{"compound": "Rb2Na4Ag2SO3", "space_group": "Pm, monoclinic", "method": "PBEsol", "remark": "doubtful: the cell and its end members may not have kept one structure", "RbNa2AgO2–RbNa2AgS2 mixing energy (Pnnm endmembers as reference) [meV per atom]": 15.91}